| compound | space group | functional | remark | result |
|---|---|---|---|---|
| tetragonal WRb2ClI5 | I4mm | PET-MAD-S 1.6 (machine-learned potential) | - | highest zone-centre vibration of the computed cell 299.1 cm⁻¹ |
| Zr4Ti3Mn5V4 | I4mm | MACE-MPA-0 (machine-learned potential) | - | highest zone-centre vibration of the computed cell 223.3 cm⁻¹; energy of mixing from ZrTi2V and ZrMn2V in the P4/mmm structure 41.00 meV/atom |
| Si3Ge | Fmm2 | GFN1-xTB (tight binding) | - | highest zone-centre vibration of the computed cell 452.3 cm⁻¹; energy of mixing from Si and Ge in the I4/mmm structure -77.00 meV/atom |
| cubic Mo2Ta | Fd-3m | DFT (PBEsol) | - | highest zone-centre vibration of the computed cell 370.5 cm⁻¹; Poisson's ratio (Hill average) 0.395; longitudinal speed of sound in a polycrystal 5.124 km/s; transverse speed of sound in a polycrystal 2.139 km/s; elastic Debye temperature 282.2 K |
| tetragonal ordered Cs0.25K0.75VN2 | P-4m2 | MACE-MPA-0 (machine-learned potential) | - | highest zone-centre vibration of the computed cell 996.7 cm⁻¹ |
| rhombohedral Au3Li2KP2 | R-3m | SevenNet-0+D3(BJ) (machine-learned potential) | - | highest zone-centre vibration of the computed cell 367.1 cm⁻¹ |
| orthorhombic Au2AgCa3PSb2 | Amm2 | PET-OMat-S (machine-learned potential) | - | highest zone-centre vibration of the computed cell 243.2 cm⁻¹ |
| orthorhombic ordered PbSnSe0.5S0.5Te | Pmm2 | SG4 | - | highest zone-centre vibration of the computed cell 158.2 cm⁻¹ |
| tetragonal Pb3MgS2SeTe | I4mm | PET-OMat-S (machine-learned potential) | - | highest zone-centre vibration of the computed cell 304.4 cm⁻¹ |
| Zn5TeS2Se2 | P1 | r2SCAN+D4 | - | highest zone-centre vibration of the computed cell 311.0 cm⁻¹ |
| monoclinic NiCuV2 | C2/m | SevenNet-l3i5 (machine-learned potential) | doubtful: it relaxed to a cell whose proportions differ from the given one's by over 8% | highest zone-centre vibration of the computed cell 286.9 cm⁻¹; energy of mixing from VNi and VCu in the Pmma structure 23.55 meV/atom |
| orthorhombic Ni3ZrHf2Mg3 | Amm2 | SevenNet-0 (machine-learned potential) | - | highest zone-centre vibration of the computed cell 277.7 cm⁻¹; energy of mixing from MgZrNi and MgHfNi in the P-62m structure -0.919 meV/atom |
| orthorhombic CdZn2Ru6La6 | Immm | PET-OMat-S (machine-learned potential) | - | highest zone-centre vibration of the computed cell 181.7 cm⁻¹; energy of mixing from La2Ru2Zn and La2Ru2Cd in the Immm structure 5.422 meV/atom |
| orthorhombic ZnCPN | Fdd2 | PET-OMAD-S (machine-learned potential) | - | highest zone-centre vibration of the computed cell 1909 cm⁻¹ |
| Ca4Mg3CoS8 | Fmm2 | PET-OMat-S (machine-learned potential) | - | highest zone-centre vibration of the computed cell 448.9 cm⁻¹; energy of mixing from CaMgS2 and CaCoS2 in the Pmmn structure 30.58 meV/atom |
| tetragonal NbYSe4 | I41/a | PET-OMAD-S (machine-learned potential) | - | highest zone-centre vibration of the computed cell 293.8 cm⁻¹ |
| rhombohedral ZrIn2Br6 | R-3 | optB88-vdW | - | highest zone-centre vibration of the computed cell 220.2 cm⁻¹ |
| orthorhombic RbCsGeCl3Br | Amm2 | PET-OMAD-S (machine-learned potential) | - | highest zone-centre vibration of the computed cell 247.7 cm⁻¹ |
| Pb8Mg2TeS5Se4 | Amm2 | PET-OMat-S (machine-learned potential) | - | highest zone-centre vibration of the computed cell 265.4 cm⁻¹ |
| orthorhombic Ni4Co5Mn | Pmmm | r2SCAN meta-GGA | doubtful | highest zone-centre vibration of the computed cell 281.2 cm⁻¹ |
| monoclinic ordered Ba0.5Ca1.5PdO3 | C2 | MACE-MPA-0 (machine-learned potential) | - | highest zone-centre vibration of the computed cell 571.9 cm⁻¹ |
| monoclinic MoPO4F | C2/c | PET-OMat-S (machine-learned potential) | doubtful: it relaxed to a cell whose proportions differ from the given one's by over 8% | highest zone-centre vibration of the computed cell 1080 cm⁻¹ |
| orthorhombic AuRhSrBa3 | Pmm2 | PET-OMat-S (machine-learned potential) | - | highest zone-centre vibration of the computed cell 117.5 cm⁻¹ |
| BaSrSnO4 | Cmcm | SevenNet-0 (machine-learned potential) | - | highest zone-centre vibration of the computed cell 703.6 cm⁻¹; energy of mixing from Ba2SnO4 and Sr2SnO4 in the I4/mmm structure 15.37 meV/atom |